Calculated properties

1. amorphous Al2O3 on amorphous InGa3Zn2O8, added W atom (bonded to 5 O at 1.75 to 1.96 Å; 2.2 Å into the amorphous InGa3Zn2O8 from the interface) at W on Ga's site with added H (charge +4; 2.5 Å into the amorphous InGa3Zn2O8 from the interface) in a stack: hybrid DFT (HSE06) (remark: one small model of the interface; includes a wider rearrangement of the stack; an unsure alignment; a lower structure may be missing) intrinsic-atomic-orbital (IAO) charge of W (ground state) 2.05 e